Calculations on Al2 Co3 W1 [#123] with GGA-PBEsol yield a density of states within about 0.2 eV of the Fermi level of 0.470 states/eV per atom.
Calculations on Co3 Ir6 Sc2 Zr1 [#12] with r²SCAN yield a volume of 14.8 Å³ per atom.
With N12-SX, we obtain for a (110)-cut slab of lithium chloride (LiCl) (thickness ≈ 12 Å) an ionization potential of 6.71 eV.
Calculations on a sulfur-on-selenium substitution (SSe) in Se4 Sr5 Te1 [#87] (1/16 substitution) with vdW-DF3-opt2 (remark: doubtful: it includes the strain energy of another functional's geometry) yield a substitution energy of -0.25 eV.
With r²SCAN, we obtain for an indium-on-tantalum substitution (InTa) in trirutile nickel tantalate (1/8 substitution) a substitution energy of 7.50 eV.
With r²SCAN+D3(BJ), we obtain for 1T-SiTe2 [P-3m1] a density of states within about 0.4 eV of the Fermi level of 0.384 states/eV per atom.
With HSE, we obtain for NaPbIrH6 [F-43m] a lattice constant a of 7.437 Å, a density of 6.919 g/cm³, a mean distance to the nearest neighbour of 1.886 Å and a shortest distance between two atoms of 1.672 Å.
Calculations on a 2D sheet of gallium selenide (GaSe) with mTASK yield an ionization potential of 5.79 eV.
Calculations on a (100)-cut slab of Au1 P1 Sr1 (approximately 8 Å thick, indexed in the ordered unit cell, with Ag on the outermost Au sites) with r²SCAN yield a work function of 3.25 eV.
Calculations on the (10-10) surface of NiAuSn6 [R-3] (9.2 Å film) with HSE yield a work function of 4.08 eV.
Calculations on Sn substituting for Si in ScCu2Si [Cmcm] (1 in 8) with MACE-MPA-0 (machine-learned potential) yield a substitution energy of 1.03 eV.
With HSE, we obtain for the (11-20) surface of InNiO3 [R3c] (10.4 Å film) a largest spin moment on one atom of 1.102 μB.
Calculations on Ge3 La2 Zn6 [#189] with GGA-PBEsol yield a density of states within about 0.4 eV of the Fermi level of 0.176 states/eV per atom.
Calculations on a (1 0 0)-oriented Au1 Ba2 surface [#140] (t_film = 3.9 Å) with HSE yield a work function of 2.13 eV.
With vdW-DF-cx, we obtain for an antimony-on-bismuth substitution (SbBi) in Bi1 Pt1 Se1 [#198] (1/8 substitution) a density of states within about 0.4 eV of the Fermi level of 0.432 states/eV per atom.
Calculations on a neutral S vacancy (next to 1 Mo and 2 Zr) in a sheet of ZrWMoS6 (27-atom cell) with mBEEF (remark: doubtful) yield a work function of 5.93 eV.
Calculations on a (1 0 0)-oriented Ni1 P2 Zr1 surface [#129] (t_film = 7.2 Å) with AM05 yield a density of states within about 0.2 eV of the Fermi level of 0.647 states/eV per atom.
Calculations on a (0 1 0)-oriented As1 Ga1 In1 N1 surface [#8] (t_film = 3.7 Å) with HSE12s (remark: doubtful: this k-mesh is coarse for a metal) yield an electron affinity of 3.43 eV.
With optPBE-vdW, we obtain for a gold-on-tantalum substitution (AuTa) (site 1 of 2) in O11 Sr1 Ta4 [#182] (1/8 substitution) a substitution energy of 11.96 eV.
With r²SCAN, we obtain for a (10-10)-oriented Ag2 In4 La1 Pd1 surface [#166] (t_film = 6.7 Å) a density of states within about 0.2 eV of the Fermi level of 0.527 states/eV per atom.
Calculations on C1 Pb2 Sc4 [#139] with r²SCAN yield a lattice constant a of 4.478 Å, a lattice constant c of 15.07 Å, a density of 6.659 g/cm³, a mean distance to the nearest neighbour of 2.489 Å and a mean distance from Pb to its 9 nearest neighbours of 3.137 Å.
Calculations on a manganese-on-copper substitution (MnCu) in CuAu-ordered copper indium sulfide (1/8 substitution) with r²SCAN yield a lattice constant a of 3.972 Å, a lattice constant c of 5.504 Å, a mean distance from the doped site to its 4 nearest neighbours of 2.419 Å and a change in volume per atom of 2.308 %.
Calculations on a (0 0 1)-oriented B2 Ir1 La2 N2 Rh1 surface [#115] (t_film = 22.5 Å) with rev-vdW-DF2 (remark: doubtful: it includes the strain energy of another functional's geometry) yield a surface energy of 1.20 J/m².
Calculations on a (0 1 0)-oriented Hf1 O6 Pb1 Sr2 surface [#14] (t_film = 8.8 Å) with HSE yield a surface energy of 1.13 J/m².